Computed values

At the r2SCAN+rVV10 level, Si(111), each top Si atom capped by one H, after adsorption of 1.7 HF nm⁻² (1.15 nm² supercell) (remark: a rebuilt layer, which a real surface needn't reach; from a provisional projection) shows an initial mean ICOHP of intact Si–Si backbonds, surface Si later bonded to 1 added H of -5.55 eV and a mean ICOHP of remaining silicon–silicon back bonds after the modification at surface Si attached to 1 added H of -5.66 eV.